Simulation summary

* ordered MoSe1.5Te0.5 in P3m1, neutral Te monovacancy, supercell size: 24 atoms, reference: pure elements: r2SCAN+D3(BJ) E_form 2.3 eV
* tellurium (Te) in C2, neutral O interstitial, -2% biaxial (11-20) strain, 24-atom supercell, elemental reference states: PBE+D3 (remark: doubtful: it includes the strain energy of another functional's geometry) E_form -0.1 eV
* InGa3Al2N6 in P3m1, neutral N interstitial, supercell size: 36 atoms, reference: pure elements: DFT (PBE) E_form 3.9 eV
* CdBiO2Cl, neutral Bi monovacancy in a sheet, supercell size: 20 atoms, reference: pure elements: MACE-MPA-0 (machine-learned potential) E_form 5.0 eV